DFT-r2SCAN predicts that Sn2Ge4Te3Se3 (space group No. 8) has a calculated energy gap of 0.32 eV.
DFT-PBEsol predicts that Ga4PN3 (space group No. 215) has a calculated energy gap of 0.00 eV.